## ErNi3Al9 [R32]
r2SCAN results
√⟨v_F²⟩: 6.47 10⁵ m/s
intraband plasma frequency for a-axis polarisation: 3.48 eV
plasma frequency for light polarized along b: 3.48 eV
c-axis plasma frequency: 3.07 eV

## TaNi9Sb2 [P4/mmm]
r2SCAN results
√⟨v_F²⟩: 2.55 10⁵ m/s
intraband plasma frequency for a-axis polarisation: 2.69 eV
plasma frequency for light polarized along b: 2.69 eV
c-axis plasma frequency: 1.34 eV

## Co2ZnGe [Fm-3m]
r2SCAN results
√⟨v_F²⟩: 5.28 10⁵ m/s
intraband plasma frequency for a-axis polarisation: 4.64 eV
plasma frequency for light polarized along b: 4.64 eV
c-axis plasma frequency: 4.64 eV

## Co2HfGa [Fm-3m]
r2SCAN results
√⟨v_F²⟩: 5.71 10⁵ m/s
intraband plasma frequency for a-axis polarisation: 3.87 eV
plasma frequency for light polarized along b: 3.87 eV
c-axis plasma frequency: 3.87 eV

## Hf2PdAl3 [P63/mmc]
r2SCAN results
√⟨v_F²⟩: 3.69 10⁵ m/s
intraband plasma frequency for a-axis polarisation: 2.98 eV
plasma frequency for light polarized along b: 2.98 eV
c-axis plasma frequency: 4.43 eV

## LaIrCu [Pnma]
r2SCAN results
√⟨v_F²⟩: 3.90 10⁵ m/s
intraband plasma frequency for a-axis polarisation: 2.28 eV
plasma frequency for light polarized along b: 2.77 eV
c-axis plasma frequency: 2.74 eV

## BaCo2Si2 [I4/mmm]
r2SCAN results
√⟨v_F²⟩: 4.72 10⁵ m/s
intraband plasma frequency for a-axis polarisation: 2.70 eV
plasma frequency for light polarized along b: 2.70 eV
c-axis plasma frequency: 3.58 eV

## Fe5Al6 [Immm]
r2SCAN results
√⟨v_F²⟩: 2.54 10⁵ m/s
intraband plasma frequency for a-axis polarisation: 2.84 eV
plasma frequency for light polarized along b: 1.61 eV
c-axis plasma frequency: 1.95 eV

## Fe3Ni13 [Im-3m]
r2SCAN results
√⟨v_F²⟩: 4.72 10⁵ m/s
intraband plasma frequency for a-axis polarisation: 6.16 eV
plasma frequency for light polarized along b: 6.16 eV
c-axis plasma frequency: 6.16 eV

## Co3AlSi5 [Imm2]
r2SCAN results
√⟨v_F²⟩: 6.17 10⁵ m/s
intraband plasma frequency for a-axis polarisation: 6.47 eV
plasma frequency for light polarized along b: 6.09 eV
c-axis plasma frequency: 5.02 eV

## HfIrZn [Pnma]
r2SCAN results
√⟨v_F²⟩: 5.21 10⁵ m/s
intraband plasma frequency for a-axis polarisation: 3.35 eV
plasma frequency for light polarized along b: 5.01 eV
c-axis plasma frequency: 2.28 eV

## Pr2Cu5Al5 [Pmmm]
r2SCAN results
√⟨v_F²⟩: 4.31 10⁵ m/s
intraband plasma frequency for a-axis polarisation: 4.22 eV
plasma frequency for light polarized along b: 3.64 eV
c-axis plasma frequency: 3.46 eV